Compound  Space group  Case  Method  Remark  Result
AgYTe2  P3m1  -  HSE06  -  theoretical band gap Eg 1.7 eV
SnHf2  I4/mcm  (111) face  r2SCAN  -  specific surface energy 1.6 J/m^2
C16 RhZr2  -  -  r2SCAN  -  G 8.7 GPa; Young's modulus of elasticity 25.4 GPa
TaWB  Cmcm  -  r2SCAN  -  bulk modulus B 295 GPa
Ca7ZnZr8B16O48  R-3  -  PBE0  -  net magnetic moment μ 0.0 μ_B/atom
AlCuP2Se6  P312  -  HSE06  -  theoretical band gap Eg 1.7 eV
Nb6Sr7O21  R-3  -  PBEsol  -  bulk modulus B 141 GPa
AlGaTe3  Cc  -  r2SCAN  -  bulk modulus B 27 GPa
RaRuO3  Pm-3m  neutral O vacancy, O-rich  r2SCAN  -  E_f 3.4 eV
Ca3N2  Ia-3  -  r²SCAN+rVV10  -  net magnetic moment μ 0.0 μ_B/atom
OsZrSi  Pnma  -  r2SCAN  -  bulk modulus B 215 GPa
chalcopyrite MgSiAs2  I-42d  Al on Mg's site  a hydrogen-like model (on r²SCAN's band mass)  a hydrogen-like estimate  donor ionisation energy EC − ED calculated with HSE06 0.04 eV; deepest defect level from the nearest band edge (HSE06) 0.04 eV
LiBC  P63/mmc  -  r²SCAN+rVV10  -  net magnetic moment μ 0.0 μ_B/atom
GaZr  Pnma  -  r2SCAN  -  theoretical band gap Eg 0.0 eV
Ga6Ta18BC5  C2/m  nonmagnetic calculation  r2SCAN  -  formation energy -0.5 eV per atom
NiSrTeO6  P312  -  r²SCAN+rVV10  -  formation energy -1.7 eV per atom
WErC2  Pnma  -  r2SCAN  -  formation energy -0.4 eV per atom
Y3Ni  Pnma  (010) surface  r2SCAN  on (010), nearest to Ni and Y  DFT-r2SCAN reaction barrier for H2O dissociation from the adsorbed molecular precursor 0.05 eV; EFS(H2O dissociation, adjacent fragments, r²SCAN) -3.27 eV; r2SCAN transition-state energy for H2O dissociation -0.954 eV
Al5La  Cmcm  -  r2SCAN  -  formation energy -0.3 eV per atom
Al2GaInO6  C2/c  -  r2SCAN  -  crystallographic density Dx 4.79 g/cm3; formation energy with respect to competing phases 104 meV atom⁻¹; cohesive energy per atom 5.48 eV per atom
Mn2SrF6  P-31m  -  r²SCANh  -  theoretical band gap Eg 4.0 eV
V9NiO15  P-1  -  r2SCAN  -  crystallographic density Dx 5.08 g/cm3; formation energy with respect to competing phases 28 meV atom⁻¹; cohesive energy per atom 6.11 eV per atom; electronic DOS g(EF) 0.37 per eV per atom
Gd3CuO6  P-1  -  r²SCAN+U  -  G 59 GPa; Young's modulus of elasticity 155 GPa
Sr2Na3SbO6  Fddd  (103) face  r2SCAN  -  ionization potential (IP) 4.1 eV
Ir4CrV3  P4/mmm  -  r2SCAN  -  crystallographic density Dx 14.79 g/cm3; formation energy with respect to competing phases 36 meV atom⁻¹; cohesive energy per atom 6.23 eV per atom; electronic DOS g(EF) 0.77 per eV per atom
FeSi15C8N32  P1  -  r²SCAN0  the magnetic order is undecided  largest atomic magnetic moment 3.74 μ_B; saturation magnetization 0.06 T
Cd3MgTe4  P-43m  start: r²SCAN  GW (G0W0@r²SCAN)  -  theoretical band gap Eg 2.4 eV
BeCd3S4  Pmn21  -  r2SCAN  -  volume 22 A^3/atom
CaMg2Bi2  P-3m1  (10-11) surface  r2SCAN  -  specific surface energy 0.4 J/m^2
Ga6Cr2Hf3  Pmmn  -  r2SCAN  -  volume 17 A^3/atom
Ba3Ge5  Cmcm  (111) face  RPBE  on (111), next to Ba  RPBE activation energy for CO2* dissociation 1.01 eV; E_ads(dissociated CO2, adjacent fragments, RPBE) -0.28 eV; ETS for CO2 dissociation in RPBE -0.23 eV
cementite-type Pd3P  -  (110) face  r2SCAN  -  specific surface energy 1.3 J/m^2